Calculated properties

Task: estimate the RPBE//r²SCAN+rVV10 result for the etch step (*Si)2(*SiCl)SiCl + HCl(g) → (*Si)2SiCl2 + *SiHCl (HCl breaking the Si-Si dimer bond; doped with As; As in place of a subsurface Si, two bonds from the site) on Si(100)-(2×1):Cl with one Cl per dimer atom (cell area 1.18 nm²) (remark: r2SCAN+rVV10 missed its lab check on barriers; a lower path may exist; a state is metallic, and so sensitive to the k-mesh; for very heavy doping, and the dopant's effect is uncertain by about 0.1 eV).
Answer: activation barrier relative to the adsorbed reactants 2.27 eV, E(TS) − E(separated reactants) 2.32 eV, reverse activation barrier 1.41 eV and overall activation barrier ΔE‡ (largest uphill difference between any state and a subsequent one) 2.32 eV

Q: What does DD-PBE0 on HSE06 geometries give for a substitutional Sc atom in cubic C in Fd-3m (charge 0, spin 1/2, about Cs symmetry, nucleus: C with 4 C at 1.52 to 1.55 Å, 2.25 Å from the atom with the most spin, mean of 2 alike)?
A: The ¹³C Fermi contact term a is 20.9 MHz, the ¹³C anisotropic hyperfine parameter b (A∥ = a + 2b) is 2.82 MHz and the atomic spin population (Voronoi partitioning) is 0.022 electrons.

Q: What does DFT-LDA give for CaO:Zn (rock salt, 2 Zn_Ca in 16 f.u.) (disorder modeled by one quasirandom supercell at zero stress) (remark: not checked against measurements)?
A: The formation energy from 0.875 CaO (rock salt) + 0.125 ZnO (wurtzite) is 80.9 meV per formula unit.

Task: estimate the RPBE on r²SCAN+rVV10 geometries result for a shorted capacitor of polar (Pca21) Hf0.5Zr0.5O2 (001) between RuAl(110) electrodes (8 cation planes thick, ordered alloy, CsCl-type RuAl strained to fit the film, abrupt single-domain model, polarization counted from cubic fluorite, with 1/2 O removed for each outermost cation at its top interface, polarized toward the top interface) (remark: not checked against measurements; includes any change in the interface's reconstruction).
Answer: reduction energy of the stoichiometric interface (relative to O<sub>2</sub> at 0 K, uncorrected) 3.31 eV per O removed

Task: estimate the collision-limit rate theory on r²SCAN-D4//ωB97X-D3(BJ) result for the gas-phase ligand-exchange reaction TiH<sub>3</sub>Br + BH<sub>3</sub> → TiH<sub>4</sub> + BH<sub>2</sub>Br (remark: not checked against measurements; no saddle was found, and the real rate may be far lower; the pair may be trapped as a complex).
Answer: base-10 logarithm of an upper limit to the limiting high-pressure rate constant k<sub>∞</sub> in cm³ molecule⁻¹ s⁻¹ at 100 °C -27.5, base-10 logarithm of an upper limit to the limiting high-pressure rate constant k<sub>∞</sub> in cm³ molecule⁻¹ s⁻¹ at 200 °C -23.6, base-10 logarithm of an upper limit to the limiting high-pressure rate constant k<sub>∞</sub> in cm³ molecule⁻¹ s⁻¹ at 300 °C -21.1 and base-10 logarithm of an upper limit to the limiting high-pressure rate constant k<sub>∞</sub> in cm³ molecule⁻¹ s⁻¹ at 400 °C -19.3

Q: What does ωB97M-V//ωB97X-D3(BJ) give for gaseous In(allyl)Me2 (name: (allyl)dimethylindium)?
A: The proportion of In 5p character in the extra electron's orbital in the optimised anion structure is 51 %, the proportion of In 5s character in the extra electron's orbital in the optimised anion structure is 18 %, the proportion of C 2p character in the extra electron's orbital in the optimised anion structure is 15 %, the proportion of H 1s character in the extra electron's orbital in the optimised anion structure is 5 %, the fraction of the excess-electron orbital not spanned by the occupied free-atom shells at the anion equilibrium geometry is 7 % and the RMS orbital radius of the additional electron in the relaxed negative ion is 2.4 Å.

Task: estimate the result of a collision-limit estimate on ωB97M(2)//PBE0-D3(BJ) for the gas-phase reaction Mo(CO)5(PH3) → Mo(CO)4(PH3) + CO (remark: not checked against measurements).
Answer: log10 k<sub>∞</sub> (s⁻¹), upper bound, 200 °C -0.4, log10 k<sub>∞</sub> (s⁻¹), upper bound, 300 °C 2.8 and log10 k<sub>∞</sub> (s⁻¹), upper bound, 400 °C 5.1

Q: What does r²SCAN give for an O atom (bonded to 2 In, 1 Ga and 1 Zn; 3.66 Å from the defect) at an O vacancy holding one H (charge -1; as H on metal; the missing O was bonded to 2 In, 1 Ga and 1 Zn; nearest metals Zn at 2.0 Å, In at 2.2 Å, In at 2.3 Å, Ga at 2.5 Å and Ga at 3.3 Å) in amorphous oxide with a metal composition of In:Ga:Zn = 4:1:1 (remark: not checked against measurements; a learned potential made the glass; it may ionize in a larger cell; metals trap two of the electrons, and in HSE06 such forms are almost never as stable as charge +1; without the cell's charged background, about 0.2 eV higher per unit of positive charge; with the core hole its sign may differ)?
A: The initial-state O 1s core-level binding energy shift relative to the O average in the defect-free film is 0.47 eV and the initial-state contribution to the O 1s binding energy shift, referenced to the same atom with no defect present is -0.17 eV.